Q: What does r2SCAN on HSE06 geometries give for a V<sub>Ga</sub>-Si<sub>Ga</sub> pair in zinc blende gallium(III) arsenide in F-43m (charge 0, spin 1, about C1 symmetry, nucleus: As with 1 Si at 2.36 Å and 2 Ga at 2.46 to 2.48 Å, 3.9 Å from the atom with the most spin) (remark: the ground state is unsure; the sign means little, as η is near 1)?
A: The quadrupole coupling eQVzz/h of ⁷⁵As is 70.5 MHz.